| Formula | Symmetry | Functional | Result |
|---|---|---|---|
| Zr2MnIr | P4/mmm | r²SCAN | nearest-neighbour Zr–Ir distance 2.85 Å; nearest-neighbour Zr–Mn distance 2.85 Å |
| ScFeGa | Amm2 | r²SCAN | smallest iron–iron separation d_min 2.42 Å; nearest-neighbour Fe–Ga distance 2.49 Å; nearest-neighbour Sc–Ga distance 2.88 Å; nearest-neighbour Sc–Fe distance 2.93 Å |
| Ca7Sr6 | R-3m | r²SCAN | smallest calcium–calcium separation d_min 3.74 Å; smallest strontium–strontium separation d_min 3.88 Å; nearest-neighbour Sr–Ca distance 4.12 Å |
| CoSb2Sc3 | Pnma | r²SCAN | nearest-neighbour Co–Sb distance 2.55 Å; nearest-neighbour Sc–Co distance 2.61 Å; nearest-neighbour Sc–Sb distance 2.90 Å |
| MnGaGe | I4/mmm | r²SCAN | nearest-neighbour Ga–Ge distance 2.49 Å; nearest-neighbour Mn–Ge distance 2.62 Å |
| C16H12N8S2 | P-1 | r2SCAN+rVV10 | nearest-neighbour H–N distance 1.03 Å; nearest-neighbour C–H distance 1.08 Å; nearest-neighbour C–N distance 1.30 Å; nearest-neighbour C–S distance 1.73 Å |
| BaCu5Ga7 | Imm2 | r²SCAN | nearest-neighbour Cu–Ga distance 2.54 Å; smallest gallium–gallium separation d_min 2.63 Å; nearest-neighbour Ba–Ga distance 3.13 Å |
| CCr2 | P-3m1 | r²SCAN | nearest-neighbour Cr–C distance 1.97 Å |
| NaO4SrV | P21/c | r²SCAN | nearest-neighbour V–O distance 1.69 Å; nearest-neighbour Na–O distance 2.36 Å; nearest-neighbour Sr–O distance 2.50 Å |
| C24H23BrO3 | P1 | r2SCAN+rVV10 | nearest-neighbour C–H distance 1.08 Å; nearest-neighbour C–O distance 1.21 Å; smallest carbon–carbon separation d_min 1.37 Å; nearest-neighbour C–Br distance 1.98 Å |
| Al2BaTe4 | I4/m | r2SCAN+rVV10 | nearest-neighbour Al–Te distance 2.63 Å; nearest-neighbour Ba–Te distance 3.55 Å |
| Sr2PdZn4Ge3 | P-4m2 | r²SCAN | nearest-neighbour Zn–Ge distance 2.51 Å; nearest-neighbour Pd–Zn distance 2.55 Å; nearest-neighbour Sr–Ge distance 3.30 Å |
| AgCuAlF6 | C2/c | r2SCAN+U | nearest-neighbour Al–F distance 1.80 Å; nearest-neighbour Cu–F distance 1.91 Å; nearest-neighbour Ag–F distance 2.43 Å |
| Co2FeHf | R-3m | r²SCAN | nearest-neighbour Fe–Co distance 2.39 Å; nearest-neighbour Hf–Co distance 2.79 Å; nearest-neighbour Hf–Fe distance 2.83 Å |
| Ca3La5Te8 | R-3m | r2SCAN+rVV10 | nearest-neighbour Ca–Te distance 3.16 Å; nearest-neighbour La–Te distance 3.21 Å |
| Cr2O8RbTl | P-3 | r²SCAN | nearest-neighbour Cr–O distance 1.60 Å; nearest-neighbour Tl–O distance 2.22 Å; nearest-neighbour Rb–O distance 3.11 Å |